Simulation summary

Task: estimate the r²SCAN with semicore states result for an O atom (bonded to 2 In and 1 Zn at 1.92 to 2.12 Å) in InGaZnO4 (amorphous, quench rate = 270 K/ps) (melt-quench model no. 6, without defects) (remark: such values missed their lab check; a learned potential made the glass).
Answer: C_Q(¹⁷O) 3.12 MHz